Calculated properties

Calculations on HCOOH adsorbed on Ir(211) precovered with 12.8 F per nm² (1.09 nm² cell) with rev-vdW-DF2 yield a shortest bond from adsorbate O to surface Ir of 2.04 Å, a longest O-C bond length within the adsorbate of 1.28 Å, a C-H bond length within the adsorbate of 1.10 Å and a O-H bond length within the adsorbate of 1.03 Å.